Formula & Space group & System & Method & Result \\
\hline
Sc5Si4N5 & P4/mmm & - & r2SCAN meta-GGA & ρ$_{calc}$ 3.83 g/cm³; ΔE vs. competing phases 186 meV/atom; E$_{coh}$ 5.85 eV per atom; D(E$_{F}$) 0.18 per eV per atom \\
Ni$_{2}$Sn$_{4}$Te & R$\bar{3}$m & - & r2SCAN meta-GGA & ρ$_{calc}$ 7.46 g/cm³; ΔE vs. competing phases 107 meV/atom; E$_{coh}$ 3.61 eV per atom; D(E$_{F}$) 0.52 per eV per atom \\
Sc$_{2}$W$_{5}$B$_{7}$ & Cmcm & (041) face & r2SCAN meta-GGA & γ$_{surf}$ 3.3 J/m^2 \\
V$_{3}$RuSi$_{8}$ & P4/mmm & - & DFT-LDA & shear modulus μ 155 GPa; E-modulus 371 GPa \\
Hf$_{2}$AlC MAX phase & P6$_{3}$/mmc & - & r2SCAN meta-GGA & formation energy from the elements -0.8 eV per atom \\
CaY$_{6}$Nb$_{6}$O$_{18}$ & R$\bar{3}$ & - & r2SCAN meta-GGA & ρ$_{calc}$ 5.37 g/cm³; ΔE vs. competing phases 99 meV/atom; E$_{coh}$ 6.92 eV per atom \\
BaCuN & C2/c & - & r²SCAN+rVV10 & net magnetization 0.0 μB per atom \\
BiPd$_{3}$Te$_{3}$ & P3m1 & - & r²SCAN+rVV10 & formation energy from the elements -0.3 eV per atom \\